compound & symmetry & system & method & density of states within about 0.2 eV of the Fermi energy [states/eV per atom] \\
\hline
Ag1 Cu2 Sb2 Sr1 (10-10) & No. 164 & 3.8-Å-thick slab & HISS & 0.326 \\